First-principles data

Calculations on a substitutional manganese impurity at the platinum site in HfPtSi [Pnma] (1-in-8 replacement) with GGA-PBEsol (remark: doubtful: the moment doesn't fit the electron count, so bands are partly filled on this k-mesh) yield a net spin moment of the cell of 2.034 μB and a largest spin moment on one atom of 1.687 μB. Calculations on a substitutional tungsten impurity at the vanadium site in scheelite-type yttrium orthovanadate [I41/a] (1-in-4 replacement) with TPSS yield a net spin moment of the cell of 1 μB and a largest spin moment on one atom of 0.401 μB. Calculations on a neutral Ba vacancy (next to 2 S, 3 Se and 1 Te) in Ba6SSe3Te2 [C2/m] (36-atom cell) with r²SCAN50 (remark: doubtful) yield a net spin moment of the cell of 2 μB. Calculations on Nb substituting for Ge in Ag2GeTe3 [Cc] (1 in 6) with MS-B86bl (remark: doubtful: the moment doesn't fit the electron count, so bands are partly filled on this k-mesh) yield a net spin moment of the cell of 0.750 μB and a largest spin moment on one atom of 0.480 μB. Calculations on Mg substituting for Al (site 2 of 4) in GaAlP2 [C2] (1 in 8) with HSE (remark: doubtful) yield a net spin moment of the cell of 0.498 μB and a largest spin moment on one atom of 0.090 μB. Calculations on a substitutional niobium impurity at the tungsten site in WMo2VTe8 [P-6m2] (1-in-4 replacement) with r²SCAN+rVV10 (remark: doubtful: the moment doesn't fit the electron count, so bands are partly filled on this k-mesh) yield a net spin moment of the cell of 3.667 μB and a largest spin moment on one atom of 1.247 μB. With LDA, we obtain for a neutral B vacancy (site 2 of 2) in Ga2BP3 [P3m1] (48-atom cell) (remark: doubtful: the moment doesn't fit the electron count, so bands are partly filled on this k-mesh) a net spin moment of the cell of 0.537 μB and a largest spin moment on one atom of 0.045 μB. Calculations on S substituting for F in K4H3F [Pm-3m] (1 in 4) with WC yield a net spin moment of the cell of 1 μB and a largest spin moment on one atom of 0.519 μB. Calculations on a neutral indium vacancy defect (site 1 of 2) in NaIn2BiI6 [R3] (calculated in a cell of 30 atoms) with r²SCAN+rVV10 yield a net spin moment of the cell of 1 μB and a largest spin moment on one atom of 0.343 μB. With r²SCAN, we obtain for a neutral Ag vacancy in Ti2AgAl3 [R-3m] (24-atom cell) (remark: doubtful) a net spin moment of the cell of 8.32 μB and a largest spin moment on one atom of 1.103 μB. Calculations on Ga substituting for Zn (site 2 of 3) in Mg3Cd2Zn3Se8 [Pm] (1 in 6) with N12 (remark: doubtful) yield a net spin moment of the cell of 0.480 μB and a largest spin moment on one atom of 0.111 μB. With LDA, we obtain for Be3Cd12As2Se13 [I-4] (well-separated dopants) a net spin moment of the cell of 0.001 μB and a largest spin moment on one atom of 0.000 μB. With GGA-PBEsol, we obtain for a neutral P interstitial in In3AlP2Sb2 [Cmm2] (32-atom cell) a net spin moment of the cell of 0.941 μB and a largest spin moment on one atom of 0.150 μB. With BLYP, we obtain for a substitutional calcium impurity at the lanthanum site (8-fold site) in X1-lanthanum oxyorthosilicate (1-in-8 replacement) a net spin moment of the cell of 1 μB and a largest spin moment on one atom of 0.623 μB. With HLE16, we obtain for a neutral Hf interstitial in Hf2Zr2S7Se [P3m1] (48-atom cell) (remark: doubtful: the moment doesn't fit the electron count, so bands are partly filled on this k-mesh) a net spin moment of the cell of 0.892 μB and a largest spin moment on one atom of 0.129 μB. Calculations on a substitutional cobalt impurity at the ruthenium site in RuTlF6 [R-3] (1-in-4 replacement) with r²SCAN yield a net spin moment of the cell of 11 μB and a largest spin moment on one atom of 1.816 μB. With LAK, we obtain for a substitutional rhenium impurity at the tellurium site in α-tellurium dioxide (1-in-8 replacement) a net spin moment of the cell of 3 μB and a largest spin moment on one atom of 2.537 μB. Calculations on a substitutional indium impurity at the germanium site in Ga2Ge2O7 [P21/c] (1-in-8 replacement) with r²SCAN yield a net spin moment of the cell of 1 μB and a largest spin moment on one atom of 0.671 μB. With r²SCAN, we obtain for a neutral oxygen vacancy defect (site 3 of 3) in Cs3MnO3 [P1] (calculated in a cell of 28 atoms) a net spin moment of the cell of 0.000 μB and a largest spin moment on one atom of 3.547 μB. With TM, we obtain for a substitutional zirconium impurity at the zinc site in kesterite-type Cu2ZnGeTe4 (1-in-4 replacement) (remark: doubtful) a net spin moment of the cell of 0.372 μB and a largest spin moment on one atom of 0.191 μB. With LMBJ, we obtain for Cd substituting for Bi in Bi2O2Se [I4/mmm] (1 in 10) (remark: doubtful) a net spin moment of the cell of 1 μB. With vdW-DF, we obtain for Fe substituting for Mn in SrCaMnSe3 [Cmcm] (1 in 6) (remark: not the ground state) a net spin moment of the cell of 29 μB and a largest spin moment on one atom of 4.251 μB. With SOGGA, we obtain for a substitutional oxygen impurity at the fluorine site (3-fold site) in LiCaUF8 [I-4] (doped with 6.25% oxygen) a net spin moment of the cell of 0.999 μB and a largest spin moment on one atom of 0.986 μB. Calculations on a neutral interstitial boron atom in Ni7Al [Fm-3m] (calculated in a cell of 32 atoms) with r²SCAN (remark: doubtful) yield a net spin moment of the cell of 14.12 μB. With PBEsol+SOC, we obtain for a neutral tin vacancy defect in PdSnSe3 [C2/m] (calculated in a cell of 30 atoms) (remark: doubtful: the moment doesn't fit the electron count, so bands are partly filled on this k-mesh) a net spin moment of the cell of 1.127 μB, a largest spin moment on one atom of 0.221 μB and a largest orbital moment on one atom, in size of 0.046 μB. With LDA, we obtain for a neutral In vacancy in In3Al3PAs5 [R3] (24-atom cell) (remark: doubtful: the moment doesn't fit the electron count, so bands are partly filled on this k-mesh) a net spin moment of the cell of 0.736 μB and a largest spin moment on one atom of 0.197 μB. With TM, we obtain for a neutral silver vacancy defect in SrAg6F8 [R-3] (calculated in a cell of 30 atoms) a net spin moment of the cell of 1 μB and a largest spin moment on one atom of 0.172 μB. Calculations on a substitutional selenium impurity at the phosphorus site in KZnP [P63/mmc] (1-in-8 replacement) with RS-DDH (remark: doubtful) yield a net spin moment of the cell of 0.500 μB and a largest spin moment on one atom of 0.020 μB. Calculations on a neutral Co vacancy in Ti2WCo [P4/mmm] (32-atom cell) with GGA-PBEsol (remark: doubtful) yield a net spin moment of the cell of 0.000 μB. With r²SCAN, we obtain for a substitutional gallium impurity at the germanium site in clinopyroxene cobalt metagermanate (1-in-8 replacement) a net spin moment of the cell of 25 μB and a largest spin moment on one atom of 2.757 μB. With r²SCAN, we obtain for a neutral arsenic vacancy defect (site 1 of 3) in Ga6AlAs7 [R3] (calculated in a cell of 42 atoms) (remark: doubtful) a net spin moment of the cell of 0.500 μB and a largest spin moment on one atom of 0.051 μB. Calculations on a substitutional iron impurity at the platinum site in 1T-platinum disulfide [P-3m1] (doped with 5.56% iron) with r²SCAN+rVV10 (remark: doubtful: the moment doesn't fit the electron count, so bands are partly filled on this k-mesh) yield a net spin moment of the cell of 0.955 μB and a largest spin moment on one atom of 1.165 μB.